According to DFT (PBEsol), the band of the twist of CH2 bonded to C and Si (mixed with the rock of CH3 bonded to C; the lower in wavenumber of 2 such; one mode per cell) at the reacting site after the step Si-H* + Si(nPr)(OMe)3 → Si-Si(nPr)(OMe)2* + MeOH on hydrogen-terminated silicon (100)-(2×1) with one hydrogen atom at each end of every dimer (A_cell = 1.2 nm²) (remark: not checked against measurements; the product may have lower forms) has an infrared band strength per cell for out-of-plane polarisation of 5.7 km/mol.

According to DFT (PBEsol), the band of the bend of OH bonded to Si (mixed with the motion of the slab's own bonds; Si-O stretch of OH bonded to Si; 8 modes per cell) on hydroxylated (101) face of α-cristobalite SiO2 with 4.9 OH nm⁻² present as single silanols (A_cell = 1.6 nm²) (remark: not checked against measurements) has an infrared band strength per cell for out-of-plane polarisation of 790 km/mol.

According to DFT (PBEsol), the band of the rock of CH3 bonded to C (mixed with the C-C stretch of CH2 bonded to C and Si; C-C stretch of CH3 bonded to C; the lower in wavenumber of 2 such; one mode per cell) at the reacting site after the step N-H* + Si(nPr)Cl3 → N-Si(nPr)Cl2* + HCl on (0001)-oriented β-Si3N4 with 6.0 NH2 and 6.0 NH surface species per nm² (A_cell = 1.5 nm²) (remark: not checked against measurements; the product may have lower forms; rough, from few k-points) has an IIR per cell (in-plane, x + y) of 0.8 km/mol.

According to DFT (PBEsol), the band of the O-H stretch of hydrogen-bonded OH bonded to two Al (one mode per cell) at the reacting site after the step O-H* + SiMe2(NMe2)2 → O-SiMe2(NMe2)* + HNMe2 on hydroxyl-terminated α-Al2O3(0001) (15.3 μ-OH/nm²) (A_cell = 1.4 nm²) (remark: not checked against measurements; the product may have lower forms) has an infrared band strength per cell for out-of-plane polarisation of 240 km/mol.

At the rev-vdW-DF2 level, the band of the Hf-O stretch of OH bonded to Hf (mixed with the motion of the slab's own bonds; one mode per cell) at the reacting site before the step O-H* + HfBr4 → O-HfBr3* + HBr on hydroxylated m-HfO2(-111) with 2.3 terminal and 2.3 bridging OH groups per nm² (A_cell = 1.3 nm²) (remark: not checked against measurements; less sure, as it couples to atoms that were held) shows an infrared band strength per cell for out-of-plane polarisation of 22 km/mol.